First-principles data

Task: estimate the r2SCAN-L result for B$_3$GaN$_3$P (Imm2) (remark: doubtful: it includes the strain energy of another functional's geometry).
Answer: formation energy -0.34 eV per atom

Q: What does PET-OMat-S (machine-learned potential) give for Ag$_2$Li$_2$S$_4$Ti (Cm)?
A: The formation energy is -0.92 eV per atom.

Q: What does rev-vdW-DF2 give for Se$_6$Sn$_5$ (R-3m)?
A: The formation energy is -0.43 eV per atom.

Q: What does PBEsol give for GeLi$_8$ (I4/mmm)?
A: The formation energy is -0.14 eV per atom.

Q: What does PBEsol give for Te$_4$Ti$_5$ (I4/m)?
A: The formation energy is -0.26 eV per atom.

Task: estimate the LDA result for Y4S3O4 (Amm2) (remark: doubtful: it includes the strain energy of another functional's geometry).
Answer: formation energy -3.22 eV per atom

Task: estimate the MACE-MPA-0 (machine-learned potential) result for La2PtNi3 (R-3m).
Answer: formation energy -0.56 eV per atom

Task: estimate the PBEsol+D3 result for Hg2Cu2S3Te (Cm) (remark: doubtful: it includes the strain energy of another functional's geometry).
Answer: formation energy -0.16 eV per atom

Task: estimate the MS-B86bl result for CPb$_3$Si (Cm) (remark: doubtful: it includes the strain energy of another functional's geometry).
Answer: formation energy 0.79 eV per atom

Q: What does MACE-MPA-0 (machine-learned potential) give for CdZn7Te8 (R3m)?
A: The formation energy is -0.49 eV per atom.

Task: estimate the r²SCAN result for InO$_3$Sc (P2/m).
Answer: formation energy -2.49 eV per atom

Task: estimate the vdW-DF-cx result for AgCo$_3$Ir (R3m) (remark: doubtful: it includes the strain energy of another functional's geometry).
Answer: formation energy 0.25 eV per atom